Simulation summary

Experiment gives AlF3 (R-3c) a density of 3.1 g/cm³ (trigonal) and a = 4.925, c = 12.448 Å (VF3 type). α-AlF3 in R-3c was studied in r2SCAN, where its density equals 3.245 g/cm³, its mean distance to the nearest neighbour equals 1.802 Å, its lattice constant a equals 4.883 Å, its lattice constant c equals 12.48 Å and its mean distance from Al to its 6 nearest neighbours equals 1.802 Å.
the La-Y-Cd compound LaY2Cd in Pmm2 was studied in PBEsol, where its density equals 6.182 g/cm³, its mean distance to the nearest neighbour equals 3.261 Å, its lattice constant a equals 3.578 Å, its lattice constant b equals 4.697 Å, its lattice constant c equals 6.859 Å and its mean distance from the Cd site to its 12 nearest neighbours equals 3.412 Å.